First-principles data

Q: What does PBEsol give for diffusion of the Cu vacancy along the coincidence interface of Al-terminated θ-CuAl2(001) with TiN(001) (matched at 1:4 surface cells, rotated by 0°, TiN strained by 0.3% and 0.3%) (remark: the same calculation in r2SCAN missed its lab check; an idealized interface)?
A: The barrier height for diffusive migration along [010] is 1.27 eV, the barrier height for diffusive migration along [-100] is 1.27 eV, the lowest-direction migration energy relative to bulk is 0.49 eV and the migration barrier in the easiest direction minus the bulk's, plus the segregation energy is 0.56 eV.

Task: estimate the r2SCAN result for the Al vacancy on Al-terminated CsCl-type RuAl(111) (ideal cut, lowest-energy termination) (remark: this method missed its lab check on pure metals' adatoms; this ideal face wouldn't be stable in equilibrium; uses lower magnetic states in which it wasn't relaxed).
Answer: E_m 1.16 eV and activation energy Q for diffusion, formation plus migration, at exact stoichiometry and 300 °C 1.53 eV

Q: What does PBEsol give for the point defect V_Zr in hexagonal Zr4Al3 (space group P6/mmm) (remark: the same calculation in r2SCAN missed its lab check on diffusion in compounds; a lower path may exist)?
A: The migration barrier in the basal plane is 2.80 eV, the sum of defect formation energy and basal-plane migration barrier, stoichiometric crystal at 300 °C is 5.05 eV and the basal-plane migration barrier relative to the lowest metastable state on the path is 1.37 eV.

Task: estimate the PBEsol on r2SCAN geometries result for vacancy-mediated migration of W in hexagonal Hf (hafnium) (space group P63/mmc) (occupying the Hf lattice site, associated with a missing Hf atom) (remark: not checked against measurements).
Answer: migration barrier within the (001) plane 0.85 eV, E_m (3D), upper bound 1.00 eV, energy of the highest solute–vacancy exchange transition state above the lowest-energy solute–vacancy pair 0.85 eV and solute–vacancy binding enthalpy at 0 K (positive when the pair is bound) 0.13 eV

Q: What does r2SCAN give for vacancy-mediated migration of Al in cubic CoSi2 (cobalt disilicide) (space group Fm-3m) (occupying the Si lattice site, associated with a missing Si atom) (remark: not checked against measurements; a structure wasn't relaxed in its final electronic state; a saddle isn't fully relaxed; an upper bound; activation energies built on it missed their lab check)?
A: The migration barrier in all three dimensions is 1.80 eV and the energy of the highest solute–vacancy exchange transition state above the lowest-energy solute–vacancy pair is 1.44 eV.

Q: What does PBEsol give for C migration by the vacancy mechanism in monoclinic HfO2 (space group P21/c) (path: the lowest for long-range travel along one line, on O's site, paired with a vacancy of O, charge 0) (remark: not checked against measurements)?
A: The diffusion barrier is 2.74 eV, the activation volume for migration (positive when the barrier increases with pressure) is 11.5 Å3, the slope of migration energy vs. tensile biaxial strain in the (001) plane is 32 meV/% and the strain derivative of the migration barrier for uniaxial stress along [100] (tensile strain positive) is -192 meV/%.

Q: What does HSE06 on r2SCAN geometries give for vacancy-mediated migration of Ag in cubic TaC (tantalum carbide) (space group Fm-3m) (occupying the C lattice site, associated with a missing C atom) (remark: not checked against measurements; a hybrid on so coarse a k-mesh is unreliable in a metal; activation energies built on it missed their lab check)?
A: The migration barrier in all three dimensions is 3.35 eV.

Task: estimate the PBEsol on r2SCAN geometries result for vacancy-mediated migration of Zn in cubic TiN (titanium nitride) (space group Fm-3m) (occupying the N lattice site, associated with a missing N atom) (remark: not checked against measurements; activation energies built on it missed their lab check).
Answer: migration barrier in all three dimensions 2.70 eV and energy of the highest solute–vacancy exchange transition state above the lowest-energy solute–vacancy pair 2.12 eV